Simulation summary

isolated neutral Na–Mn diatomic system, lowest electronic state found, head-on collision, vs. center-of-mass energy | scalar-relativistic LDA (remark: not checked against measurements) | distance of closest approach (at 1 eV): 1.956 Å | distance of closest approach (at 3 eV): 1.700 Å | distance of closest approach (at 10 eV): 1.390 Å | distance of closest approach (at 30 eV): 1.127 Å | distance of closest approach (at 100 eV): 0.852 Å | distance of closest approach (at 300 eV): 0.609 Å
isolated neutral P–La diatomic system, lowest electronic state found, head-on collision, vs. center-of-mass energy | scalar-relativistic CCSD(T) (remark: not checked against measurements; less sure, as one determinant describes the pair poorly) | distance of closest approach (at 3 eV): 1.789 Å | distance of closest approach (at 10 eV): 1.629 Å
isolated neutral Ge–Pt diatomic system, lowest electronic state found, head-on collision, vs. center-of-mass energy | scalar-relativistic PBE0 (remark: not checked against measurements; lacks spin-orbit coupling, which matters here) | distance of closest approach (at 1 eV): 1.705 Å | distance of closest approach (at 3 eV): 1.657 Å | distance of closest approach (at 10 eV): 1.542 Å | distance of closest approach (at 30 eV): 1.372 Å | distance of closest approach (at 100 eV): 1.140 Å | distance of closest approach (at 300 eV): 0.908 Å
isolated neutral Zn–Pd diatomic system, lowest electronic state found, head-on collision, vs. center-of-mass energy | scalar-relativistic ωB97M-V (remark: not checked against measurements) | distance of closest approach (at 1 eV): 1.886 Å | distance of closest approach (at 3 eV): 1.765 Å | distance of closest approach (at 10 eV): 1.568 Å | distance of closest approach (at 30 eV): 1.349 Å | distance of closest approach (at 100 eV): 1.087 Å | distance of closest approach (at 300 eV): 0.844 Å